Simulation summary

Crystal; Symmetry; Theory; Result; lab value
monoclinic MoTcO5; C2/c, No. 15; HSE; computed Eg^dir 1.48 eV; -
rhombohedral ordered AlSb0.5As0.5; R3m, No. 160; HSE; computed Eg^dir 1.19 eV; -
Zr3MoN6; Pnma; r²SCAN; computed Eg^dir 2.35 eV; -
monoclinic NiAlO2; C2/m, No. 12; HSE; "computed Eg^dir 1.89 eV; volumetric mass density 4.94 g/cm³; energy above the convex hull of competing phases 110 meV per atom"; -
triclinic CoGeMo2Se6; P1, No. 1; r²SCAN+rVV10; computed Eg^dir 0.25 eV; -
tetragonal LiB2H7; P4122, No. 91; r²SCAN; computed Eg^dir 6.14 eV; -
CsPO3; P21/c; r²SCAN0; "computed Eg^dir 8.32 eV; volumetric mass density 3.80 g/cm³; energy above the convex hull of competing phases -89 meV per atom"; -
cubic SrPb3Se4; Pm-3m, No. 221; r²SCAN+rVV10; computed Eg^dir 0.69 eV; -
monoclinic silver orthovanadate (Ag3VO4); P21/m, No. 11; HSE; "computed Eg^dir 2.86 eV; volumetric mass density 5.79 g/cm³; energy above the convex hull of competing phases 16 meV per atom"; -
CoPtO3; R-3; r²SCAN+U; computed Eg^dir 2.13 eV; -
cubic Ag3CuTeSe; I213, No. 199; HSE06+D3; "computed Eg^dir 0.95 eV; computed Eg (with SOC) 0.84 eV; volumetric mass density 8.07 g/cm³"; -
NaSrP; P4/nmm; HSE; computed Eg^dir 1.94 eV; -
orthorhombic MgSc2O4; Pbam, No. 55; HSE; computed Eg^dir 4.12 eV; -
triclinic LiTi(HF2)F4; P-1, No. 2; HSEsol; "computed Eg^dir 4.32 eV; volumetric mass density 2.04 g/cm³; energy above the convex hull of competing phases 44 meV per atom"; -
SnS6; P-1; HSE; computed Eg^dir 1.61 eV; -
orthorhombic Cs2Mn3S4; Ibam, No. 72; HSE; "computed Eg^dir 3.69 eV; volumetric mass density 3.75 g/cm³; energy above the convex hull of competing phases -68 meV per atom"; density = 3.86 g/cm³ (orthorhombic, single crystal, X-ray)